Nb-Mo-Co-Al compound NbMoCo8Al2 (P3m1)
functional: GGA-PBEsol
electronic density of states near the Fermi level (within about 0.4 eV): 1.313 states/eV per atom
spin polarization around the Fermi energy: -7.18 %
maximum local spin moment: 0.711 μB